Computed values

Formula	Space group	System	Functional	Result	lab value
Cu3In5Sn3Sb	Amm2, no. 38	+1.6% strain applied along the [010] axis	revPBE+D3(BJ)	DOS within ~0.4 eV of E_F 0.409 states/eV per atom	-
rutile SnO2	-	-	HSE03	theoretical energy gap 2.5 eV	band gap = 3.5 eV (approximate)